O vacancy near the interface of a SiO2 layer on top of Si3N4, d = 1.4 Å from interface 2 into a-SiO2, local coordination 2 × Si / TASK (remark: one site in one model; a metastable level in HSE06; the same calculation in HSE06 missed its lab check) / +2/+1 trap level above the valence band edge of amorphous Si3N4 0.18 eV